{"compound": "In2 Mg2 Pt3", "space_group": "R3̄m", "method": "DFT (r2SCAN)", "ħω_p [eV]": 5.31, "rms Fermi velocity ⟨v_F²⟩^(1/2) [×10⁵ m/s]": 9.31, "λ × ρ0 [×10⁻¹⁶ Ω m²]": 17.0, "plasma frequency along the direction where it is lowest [eV]": 2.56, "largest principal plasma frequency [eV]": 6.25, "product of bulk resistivity and mean free path (ρ0λ) along the optimal axis [×10⁻¹⁶ Ω m²]": 12.5}
{"compound": "Ca2 Ga1 Rh4 Sn3", "space_group": "P4̄m2", "method": "DFT (r2SCAN)", "optical reflectivity R at 450 nm [%]": 51, "optical reflectivity R at 550 nm [%]": 56, "optical reflectivity R at 633 nm [%]": 61, "optical reflectivity R at 650 nm [%]": 63}
{"compound": "Eu1 O6 Pb2 Sb1", "space_group": "R3̄", "method": "r2SCAN shifted to the HSE06 gap", "theoretical offset of the absorption onset above the band gap [eV]": 0.10, "energy at which direct absorption first reaches 10 per micrometre [eV]": 2.72, "optical absorption coefficient for vertical transitions at a wavelength of 589 nm [per μm]": 0.00, "ideal PCE at 0.5 μm absorber thickness (direct transitions only) [%]": 9.9}
{"compound": "NiCu14Sn", "space_group": "Amm2", "method": "DFT (r2SCAN)", "average Ni Bader charge [e]": -0.17, "average Cu Bader charge [e]": -0.01, "average Sn Bader charge [e]": 0.38}
{"compound": "In5 La1 Pd2", "space_group": "Immm", "method": "DFT (r2SCAN)", "V/N [Å³/atom]": 23}
{"compound": "Br4 Na1 Rb2 Tl1", "space_group": "P2/m", "method": "r2SCAN+rVV10 shifted to the HSE06 gap", "refractive index at 589 nm nearly normal to the bc plane": 1.80, "n (E ∥ b, λ = 589 nm)": 1.81, "n (λ = 589 nm, E at 9° to c)": 1.83}
{"compound": "GdCrOSe2", "space_group": "C2/m", "method": "DFT (r2SCAN)", "Gd-5d N(EF) per eV per Gd atom": 0.011, "Gd-4f N(EF) per eV per Gd atom": 0.003, "Cr-3d N(EF) per eV per Cr atom": 0.15, "O-2p N(EF) per eV per O atom": 0.001, "Se-4p N(EF) per eV per Se atom": 0.029}
{"compound": "Pt1 Sc2 Zn1", "space_group": "Fm3̄m", "method": "DFT (r2SCAN)", "V/N [Å³/atom]": 18}